Computed values

r2SCAN meta-GGA run on Nb4N3 (I4/mmm), Pd impurity, chemical potentials bounded by the elemental phases or spontaneous vacancy formation, competing compounds not considered (remark: this method missed its lab check) finished: activation energy for Nb-vacancy-mediated diffusion at equilibrium under Nb-rich conditions, referenced to the most stable site = 4.88 eV, Q (V_Nb mechanism, equilibrium, N-rich, from the most stable site) = 3.25 eV
optB86b-vdW on r2SCAN geometries run on NbC (niobium carbide) (Fm-3m), Zn impurity, chemical potentials bounded by the elemental phases or spontaneous vacancy formation, competing compounds not considered (remark: the same calculation in r2SCAN missed its lab check; this route is in doubt) finished: activation energy for Nb-vacancy-mediated diffusion at equilibrium under Nb-rich conditions, referenced to the most stable site = 7.93 eV, Q (V_C mechanism, equilibrium, Nb-rich, from the most stable site) = 3.01 eV, Q (V_Nb mechanism, equilibrium, C-rich, from the most stable site) = 7.80 eV, activation energy for C-vacancy-mediated diffusion at equilibrium under C-rich conditions, referenced to the most stable site = 3.38 eV
optB86b-vdW on r2SCAN geometries run on Nb2N (P-31m), dissolved Ga, rich limits set by the pure elements or spontaneous vacancies, ignoring other compounds (remark: the same calculation in r2SCAN missed its lab check) finished: activation energy for Nb-vacancy-mediated diffusion at equilibrium under Nb-rich conditions, referenced to the most stable site = 5.80 eV, Q (V_Nb mechanism, equilibrium, N-rich, from the most stable site) = 4.23 eV